Calculated properties

| compound | case | method | remark | result |
|---|---|---|---|---|
| 3C-SiC | O-P pair (OC–PSi), 3C polytype, charge +1, C3v symmetry, atom: the defect's P, with 3 C as neighbours | r2SCAN meta-GGA | - | highest single-atom vibrational wavenumber with all other atoms frozen 449 cm⁻¹; single-atom vibrational frequency along the axis of intermediate stiffness with all other atoms frozen 443 cm⁻¹; Einstein-oscillator wavenumber ν̃_E for one atom vibrating along its axis of smallest force constant in an otherwise rigid lattice 366 cm⁻¹ |
| Al on Zr's site in a stack of amorphous ZrO2 between TiN(001) electrodes with 5.2 more O per nm² | 2.5 Å from the electrode's outer plane at interface 1, at a site bonded to 1 N + 6 O, 8.6×10¹³ per cm² | GGA-PBEsol | one site in one model; includes a wider rearrangement of the stack; only its sign was checked against measurements | electron barrier shift (positive for an increase in effective work function) 0.16 eV |